Calculated properties

We ran r2SCAN on GaAlP2 [I-42d] (-1.5% biaxial strain in the (001) plane) and found that its strain normal to the (001) plane is 1.351 %.
When Ca4Pt2FeNiN2 [I4/mmm] (+1.6% equibiaxial strain in (001)) is calculated with r2SCAN, the strain normal to the (001) plane is -0.502 %.
We ran r2SCAN on RuNiAgAl2 [I4mm] (+2.25% equibiaxial strain in (001)) and found that its strain normal to the (001) plane is -2.341 %.
We ran r2SCAN on BaFe2C2 [I4/mmm] (+3% equibiaxial strain in (001)) and found that its strain normal to the (001) plane is -1.956 %.
We ran r2SCAN on Nb3Pd2 [I4/mmm] (-3% equibiaxial strain in (001)) and found that its strain normal to the (001) plane is 2.262 %.
We ran r2SCAN on CaPtAs2O8 [C2/m] (+1% equibiaxial strain in (001)) and found that its strain normal to the (001) plane is -0.963 %.
We ran r2SCAN on YCu4Zn2 [I4/mmm] (+2.25% equibiaxial strain in (001)) and found that its strain normal to the (001) plane is -1.256 %.
When Ti2Pt2GeSi [P-4m2] (+1.2% biaxial strain in the (001) plane) is calculated with r2SCAN, the strain normal to the (001) plane is -1.384 %.
We ran r2SCAN on BaS2 (barium disulfide) [I4/mcm] (+1% equibiaxial strain in (001)) and found that its strain normal to the (001) plane is -0.650 %.
We ran r2SCAN on SrMgPtGe2 [I-4m2] (+1.5% biaxial strain in the (001) plane) and found that its strain normal to the (001) plane is -1.126 %.
When Rb2CdF2I2 [I4/mmm] (-0.5% equibiaxial strain in (001)) is calculated with r2SCAN, the strain normal to the (001) plane is 0.228 %.
We ran r2SCAN on LaCuAl2Ga [I4mm] (+1.5% equibiaxial strain in (001)) and found that its strain normal to the (001) plane is -1.443 %.
When Ge13C [I-4m2] (-1% biaxial strain in the (001) plane) is calculated with r2SCAN, the strain normal to the (001) plane is 0.713 %.
We ran r2SCAN on Sc3Zr2TiCo6 [Cmmm] (+1.2% equibiaxial strain in (001)) (remark: doubtful: two programs disagree under PBEsol) and found that its strain normal to the (001) plane is -0.652 %.
When TaFePtPd [I-4m2] (-1% equibiaxial strain in (001)) is calculated with r2SCAN, the strain normal to the (001) plane is 1.043 %.
We ran r2SCAN on scheelite-type barium tungstate (+1% equibiaxial strain in (001)) and found that its strain normal to the (001) plane is -1.010 %.